Calculated properties

Formula	System	Theory	Remark	Result
wurtzite AlN with Ge replacing Al at the 180° domain wall on (10-10)	the zigzag inversion boundary IDB*, charge +1, one defect per 185 Å² of wall	r2SCAN+rVV10	not checked against measurements; uncorrected for its images' field, which can attract the wall	defect-to-DW binding energy (positive means attraction) 0.017 eV; energy difference between the two domains (absolute value) 0.000 eV
brookite TiO2 with 2 Er substituting for Ti and 1 O vacancy per 16 formula units	lowest arrangement found, stress-free, space group P1	HSE06 on r2SCAN+rVV10 geometries	not checked against measurements; the brookite cell's phonons weren't tested; 4f levels left out	computed electronic band gap 4.19 eV